Computed values

According to r2SCAN meta-GGA, Mg3ZrRh4 in R-3m has a plasma energy of 5.04 eV, a vF,rms of 6.03 ×10⁵ m/s, an interconnect figure of merit ρλ of 12.1 ×10⁻¹⁶ Ω m², a ħω_p,min of 4.77 eV, a Drude plasma energy (maximum over directions) of 5.17 eV and a resistivity × MFP along the best axis of 11.7 ×10⁻¹⁶ Ω m². According to r2SCAN meta-GGA, Zn6Ga12Al in R-3 has a plasma energy of 5.94 eV, a vF,rms of 8.94 ×10⁵ m/s, an interconnect figure of merit ρλ of 13.1 ×10⁻¹⁶ Ω m², a ħω_p,min of 5.93 eV, a Drude plasma energy (maximum over directions) of 5.97 eV and a resistivity × MFP along the best axis of 13.1 ×10⁻¹⁶ Ω m². At the r2SCAN meta-GGA level, the Mg-Zr-Zn compound Mg3ZrZn4 in P4/mmm shows a plasma energy of 5.24 eV, a vF,rms of 7.69 ×10⁵ m/s, an interconnect figure of merit ρλ of 14.8 ×10⁻¹⁶ Ω m², a ħω_p,min of 4.24 eV, a Drude plasma energy (maximum over directions) of 5.68 eV and a resistivity × MFP along the best axis of 12.7 ×10⁻¹⁶ Ω m². At the r2SCAN+rVV10 level, EuMn2O8 in P-3m1 shows a plasma energy of 0.87 eV, a vF,rms of 0.93 ×10⁵ m/s, an interconnect figure of merit ρλ of 90.1 ×10⁻¹⁶ Ω m² and a spin polarization of the current of 100 %.